With r²SCAN, we obtain for the (2 2 1) face of Cu₃Ge (space group Pm3̄m, cubic) an E_surf of 1.18 J/m².
With RPBE, we obtain for Hf₅TaC₆ (space group C2/m, monoclinic) an E_ads(O) from RPBE of 0.154 eV.
With r2SCAN+rVV10, we obtain for ScTa₃O₉ (space group C2/c, monoclinic) a mean atomic volume of 16.1 Å^3/atom.
Calculations on CaYAlO₄ (space group I4mm, tetragonal) with r²SCAN yield a total magnetic moment per atom of 0.00 μ_B/atom.